Compound; Theory; Remark; Bond dissociation energy at 0 K [eV]
dissociation of gaseous AlH3(C2H4) into AlH3 and C2H4; B2GP-PLYP-D3(BJ)//ωB97X-D3(BJ); not checked against measurements; 0.40